Computed values

C replacing O, plus added H, near the interface of an amorphous HfO2 layer on amorphous InGa3Zn2O8, 6.8 Å into the amorphous InGa3Zn2O8 from interface 2 / DFT-HSE06 (remark: one site in one model) / net spin moment of the cell at charge +4: 1 μB / largest atomic Hirshfeld spin population, on C, charge state +4: 0.34 μB
interstitial O in the near-interface region of the Al2O3/As-terminated In0.5Ga0.5As(001) system, 3.1 Å into the In0.5Ga0.5As from interface 1, the upper As-terminated (001) face of In0.5Ga0.5As against Al2O3, bonded to 1 As + 1 Ga at charge 0, bonded to 1 Al + 1 Ga at charge -2 / DFT-HSE06 (remark: one site in one model; its depth differs with its charge) / net spin moment of the cell at charge -2: 0.00 μB / d(O–Al), shortest bond of the O atom, q = -2: 1.728 Å / intrinsic atomic orbital charge, O atom, q = -2: -0.93 e
V_N–2F complex near the Al2O3/Al0.25Ga0.75N(0001) interface, 1.5 Å into the Al0.25Ga0.75N from interface 1, the Ga face, (0001), of Al0.25Ga0.75N against Al2O3 / DFT-HSE06 (remark: one site in one model; the defect moves or rebonds away from this site) / net spin moment of the cell at charge +2: 1 μB / largest atomic Hirshfeld spin population, on H, charge state +2: 0.52 μB
As dangling bond (backed by two Ga and one As) with added NH2 near the interface of Al2O3 on As-terminated GaAs(001), 1.2 Å into the GaAs from interface 2, the lower As-terminated (001) face of GaAs against Al2O3 / DFT-HSE06 (remark: one site in one model; the passivant also bonds to other atoms) / net spin moment of the cell at charge -2: 0.00 μB
oxygen interstitial near the heterointerface of an amorphous Al2O3 film on amorphous In3GaZn2O8, 7.3 Å into the amorphous In3GaZn2O8 from interface 2, bonded to 1 In + 1 O + 1 Zn at charge +2, bonded to 2 In + 2 Zn at charge -2 / DFT-HSE06 (remark: one site in one model) / net spin moment of the cell at charge -2: 0.00 μB / d(O–Zn), shortest bond of the O atom, q = -2: 1.922 Å / intrinsic atomic orbital charge, O atom, q = -2: -1.08 e
an Al vacancy near the interface of pseudomorphic Al0.5Ga0.5N on GaN(0001), 3.5 Å into the Al0.5Ga0.5N from interface 2, the N face, (000-1), of GaN against Al0.5Ga0.5N, at a site bonded to 4 N / DFT-HSE06 (remark: one site in one model) / net spin moment of the cell at charge -1: 2 μB / shortest N–N internuclear distance across the vacancy with defect charge q = -1: 3.43 Å / largest atomic Hirshfeld spin population, on N, charge state -1: 0.73 μB
C_Si–H complex near the Si(001)/Si4O5N2 interface, 3.5 Å into the Si from interface 1 / DFT-HSE06 (remark: one site in one model) / net spin moment of the cell at charge -1: 0.00 μB
an O vacancy with added 2 H near the interface of HfO2/SiO2 on Si0.75Ge0.25(001) strained to Si, 2.8 Å into the amorphous SiO2 from interface 1, the upper (001) face of Si0.75Ge0.25 against SiO2 / DFT-HSE06 (remark: one site in one model) / net spin moment of the cell at charge 0: 0.00 μB
Cu on Si's site near the interface of pseudomorphic Si0.75Ge0.25 on Si(001), 2.0 Å into the Si from interface 1, at a site bonded to 4 Si / DFT-HSE06 (remark: one site in one model) / net spin moment of the cell at charge -1: 0.00 μB / d(Cu–Si), shortest bond of the Cu atom, q = -1: 2.292 Å / intrinsic atomic orbital charge, Cu atom, q = -1: 0.67 e
O vacancy with one extra N atom near the interface between (001)-oriented bixbyite In2O3 and an amorphous Al2O3 overlayer, 7.3 Å into the bixbyite In2O3 from interface 1 / DFT-HSE06 (remark: one site in one model; the defect moves or rebonds away from this site) / net spin moment of the cell at charge +4: 1 μB / d(N–O), shortest bond of the N atom, q = +4: 1.323 Å / intrinsic atomic orbital charge, N atom, q = +4: 0.12 e / largest atomic Hirshfeld spin population, on N, charge state +4: 0.56 μB
Sc on Hf's site near the interface of monoclinic HfO2(001) on amorphous SiO2, 1.1 Å into the monoclinic HfO2 from interface 2, at a site bonded to 7 O / DFT-HSE06 (remark: one site in one model) / net spin moment of the cell at charge 0: 1 μB / d(Sc–O), shortest bond of the Sc atom, q = 0: 1.913 Å / intrinsic atomic orbital charge, Sc atom, q = 0: 1.40 e / largest atomic Hirshfeld spin population, on O, charge state 0: 0.49 μB
single Se atom on free-standing graphene with a divacancy whose 4 edge carbons are substituted by N, where it lands / r2SCAN+rVV10 (remark: the spin state depends on the k-mesh) / net spin magnetic moment μs: 0.96 μB
C replacing O, plus added H, near the interface of an amorphous HfO2 layer on amorphous InGaZnO4, 6.1 Å into the amorphous InGaZnO4 from interface 1 / DFT-HSE06 (remark: one site in one model; the passivant doesn't stay bonded at the defect) / net spin moment of the cell at charge +5: 0.00 μB
V_N–2H complex near the Al2O3/GaN(0001) interface, 0.9 Å into the GaN from interface 2, the N face, (000-1), of GaN against Al2O3 / DFT-HSE06 (remark: one site in one model) / net spin moment of the cell at charge +1: 0.00 μB
regular Si-Si bond with added OH near the interface of SiO2 on Si(001) (model 2), 1.9 Å into the Si from interface 1 / DFT-HSE06 (remark: one site in one model) / net spin moment of the cell at charge +1: 0.00 μB
interstitial H near the interfaces of the Hf0.5Zr0.5O2/SiO2 stack on Si(001), 0.7 Å into the amorphous SiO2 from interface 2, the first interface of SiO2 with Hf0.5Zr0.5O2, bonded to 1 O at charge +1, bonded to 1 Hf at charge -1 / DFT-HSE06 (remark: one site in one model; its depth differs with its charge) / net spin moment of the cell at charge -1: 0.00 μB / d(H–Hf), shortest bond of the H atom, q = -1: 1.820 Å / intrinsic atomic orbital charge, H atom, q = -1: -0.28 e